{"formula": "ferroelectric lithium metatantalate", "case": "neutral V_{O} defect, 40-atom supercell, referenced to the pure elements", "xc": "WC", "remark": "doubtful: it includes the strain energy of another functional's geometry", "formation energy [eV]": 6.90}
{"formula": "cubic MnZrF6", "sg": "Fm-3m", "case": "neutral Mn vacancy, 32-atom cell, from the pure elements", "xc": "PBEsol", "formation energy [eV]": 5.22}
{"formula": "Mo1 S1 Te1", "case": "neutral Te_{S} defect in a sheet, 36-atom supercell, referenced to the pure elements", "xc": "PBE", "formation energy [eV]": 0.62}
{"formula": "Al1 Ga4 In1 P6", "sg": "P1, no. 1", "case": "neutral In_{i} defect, 24-atom supercell, referenced to the pure elements", "xc": "r2SCAN", "remark": "doubtful: it includes the strain energy of another functional's geometry", "formation energy [eV]": 3.91}
{"formula": "C1 Hg1 O1 Sn1", "sg": "R3m, no. 160", "case": "neutral V_{C} defect, 64-atom supercell, referenced to the pure elements", "xc": "r2SCAN+D3(BJ)", "remark": "doubtful: it includes the strain energy of another functional's geometry", "formation energy [eV]": 0.33}
{"formula": "Sb6Se2Te7", "sg": "C2/m", "case": "neutral Sb vacancy (site 2 of 2), 30-atom cell, from the pure elements", "xc": "LDA", "formation energy [eV]": 1.64}
{"formula": "Sn3SiC4", "sg": "P-43m", "case": "neutral C vacancy, 32-atom cell, from the pure elements", "xc": "MACE-MPA-0 (machine-learned potential)", "formation energy [eV]": 0.29}
{"formula": "GaAl5N6", "sg": "R3", "case": "neutral Al vacancy (site 1 of 3), 48-atom cell, from the pure elements", "xc": "PET-OMat-S (machine-learned potential)", "formation energy [eV]": 9.40}
{"formula": "Si4 Ta1 Ti2 V1", "sg": "Pmm2, no. 25", "case": "neutral Si_{Ti} defect (next to 8 Si and 4 V), 32-atom supercell, referenced to the pure elements", "xc": "PBE", "formation energy [eV]": 2.03}
{"formula": "Ti4CN3", "sg": "Cmmm", "case": "neutral N vacancy (site 1 of 2), 32-atom cell, from the pure elements", "xc": "PBE", "formation energy [eV]": 2.22}
{"formula": "SnPt2Se6", "sg": "P-3m1", "case": "neutral Sn vacancy, 36-atom cell, from the pure elements", "xc": "PBE", "remark": "doubtful: it includes the strain energy of another functional's geometry", "formation energy [eV]": 2.50}
{"formula": "Ge1 Si3", "sg": "Amm2, no. 38", "case": "neutral Ge_{Si} defect (next to 4 Si), +0.75% biaxial (11-20) strain, 32-atom supercell, Si-rich conditions", "xc": "SCAN", "remark": "doubtful: it includes the strain energy of another functional's geometry", "formation energy [eV]": -0.13}
{"formula": "Se1 Te1 Zn2", "sg": "P3m1, no. 156", "case": "neutral V_{Te} defect, 36-atom supercell, referenced to the pure elements", "xc": "PET-MAD-S 1.6+D3(BJ) (machine-learned potential)", "formation energy [eV]": 3.03}
{"formula": "Mo3 S4 Se4 Ti1", "sg": "Pmm2, no. 25", "case": "neutral V_{Se} defect (next to 1 Mo and 2 Ti), 24-atom supercell, referenced to the pure elements", "xc": "SevenNet-l3i5 (machine-learned potential)", "remark": "doubtful: it includes the strain energy of another functional's geometry", "formation energy [eV]": 1.64}
{"formula": "hexagonal GST147", "case": "neutral V_{Te} defect (site 1 of 4), 36-atom supercell, referenced to the pure elements", "xc": "optB88-vdW", "remark": "doubtful: it includes the strain energy of another functional's geometry", "formation energy [eV]": 1.38}
{"formula": "GeSiN2O", "sg": "Cm", "case": "neutral Ge vacancy, 30-atom cell, from the pure elements", "xc": "PET-OMat-S (machine-learned potential)", "formation energy [eV]": 9.81}